DFT results

| compound | system | theory | remark | reaction enthalpy at 298 K [eV] |
|---|---|---|---|---|
| reaction Ru(dmpd)2(g) + 3 CH3CH(CH3)OH(g) → Ru(s) + 3 CH3C(CH3)O(g) + 7 C2H4(g) | dmpd: 2,4-dimethylpentadienyl | CCSD(T) with measured sublimation enthalpies | - | 4.15 |
| reaction 3 Ir(CH2CHCH2)3(g) + SiH2Cl2(g) → Ir3Si(s) + 9/2 CH3CHCH2(g) + 9/2 CH2CCH2(g) + 2 HCl(g) | - | ωB97M(2) with measured sublimation enthalpies and rev-vdW-DF2's formation energy of the solid | the same calculation in ωB97M-V missed its lab check | 4.42 |
| overall ALD reaction Mo(CO)6(g) + 6 N2O(g) → Mo(s) + 6 CO2(g) + 6 N2(g) | - | ωB97M-V with measured sublimation enthalpies | this method missed its lab check | -20.74 |
| reaction CoCp(CO)2(g) + 2 AlH(CH3)2(g) → CoAl(s) + AlCp(g) + 1/2 C2H4(g) + 2 CO(g) + 3 CH4(g) | - | ωB97M-V with measured sublimation enthalpies and rev-vdW-DF2's formation energy of the solid | this method missed its lab check | -2.70 |
| net deposition reaction Rh(CH2CHCH2)3 (g) + 3⁄2 CH3CH(CH3)OH (g) -> Rh (s) + 3⁄2 CH3C(CH3)O (g) + 3 CH3CHCH2 (g) | - | ωB97M-V with measured sublimation enthalpies | this method missed its lab check | -1.63 |
| reaction Ti(N(CH3)2)4(g) + 3 Al(CH3)3(g) → Al3Ti(s) + 4 CH3NCH2(g) + 5/2 C2H6(g) + 4 CH4(g) | - | ωB97M(2) with measured sublimation enthalpies and rev-vdW-DF2's formation energy of the solid | the same calculation in ωB97M-V missed its lab check | 0.72 |
| Co(CO)4(g) + 2 SiH4(g) → CoSi2(s) + 4 CO(g) + 4 H2(g) | - | ωB97M(2) with measured sublimation enthalpies and rev-vdW-DF2's formation energy of the solid | the same calculation in ωB97M-V missed its lab check | 1.18 |
| reaction 1/2 [IrCl3]2(g) + 3/2 HCHO(g) → Ir(s) + 3/2 CO(g) + 3 HCl(g) | - | ωB97M(2) with measured sublimation enthalpies | the same calculation in ωB97M-V missed its lab check | -1.93 |
| the reaction 3 RhCp(CO)2(g) + 2 Si2H6(g) → Rh3Si4(s) + 3 CpH(g) + 6 CO(g) + 9/2 H2(g) | - | ωB97M-V with measured sublimation enthalpies and rev-vdW-DF2's formation energy of the solid | this method missed its lab check | -5.06 |
| reaction Ni(CH2CHCH2)Cp(g) + 4 SiH3Cl(g) → NiSi2(s) + CpH(g) + CH3CHCH2(g) + 2 SiCl2(g) + 5 H2(g) | - | ωB97M-V with measured sublimation enthalpies and rev-vdW-DF2's formation energy of the solid | this method missed its lab check | -0.17 |
| reaction [RuCl2(CO)3]2(g) + 5/3 Si3H8(g) → Ru2Si3(s) + 2 SiCl2(g) + 6 CO(g) + 20/3 H2(g) | - | CCSD(T) with measured sublimation enthalpies and rev-vdW-DF2's formation energy of the solid | - | -0.16 |
| reaction 2 Rh(acac)(CO)2(g) + 9 AlH(CH3)2(g) → Rh2Al9(s) + 2 CH3CCC(CH3)O(g) + 8 C2H2(g) + 6 CO(g) + 49/2 H2(g) | acac: acetylacetonate | ωB97M(2) with measured sublimation enthalpies and rev-vdW-DF2's formation energy of the solid | the same calculation in ωB97M-V missed its lab check | 22.29 |